Calculated properties

formula; system; method; remark; perpendicular distance from the mid-plane of the sheet [Å]
single sodium adatom on an unsupported perfect monolayer of h-BN; at its adsorption site; r2SCAN+rVV10; this method missed its lab check; 3.68